Calculated properties

r2SCAN+rVV10 gives SnTe (space group Pm-3m) a density of 7.14 g/cm³, an energy above competing phases of 286 meV/atom, a cohesive energy of 2.98 eV/atom and a states at Fermi level of 0.70 per eV per atom. When SnTe (Fm-3m) is measured, the density is 6.45 g/cm³ (298 K) and the cohesive energy is 568 kJ/mol (heats of formation).
r2SCAN+rVV10 predicts that Ca3N4Pt (space group Immm) has a volume of 12.9 Å³ per atom.
GGA-PBEsol predicts that AsRuTa (space group F-43m) has a computed least direct gap of 1.01 eV.
r2SCAN meta-GGA predicts that AsBa2O6Sc (space group Fm-3m) has a computed band gap of 3.43 eV.
r2SCAN+rVV10 gives BiRb2Se6 (space group R-3) an energy of formation of -0.60 eV per atom.
r2SCAN+rVV10 predicts that CdMoTi2 (space group P4/mmm) has a volume of 17.0 Å³ per atom.
GGA-PBE gives AsNV3 (space group Cmcm) a net moment of 0.00 μB per atom.
r2SCAN meta-GGA predicts that Li2LuPd2 (space group I4/mmm) has a density of 7.69 g/cm³, an energy above competing phases of 68 meV/atom, a cohesive energy of 3.67 eV/atom and a states at Fermi level of 0.32 per eV per atom.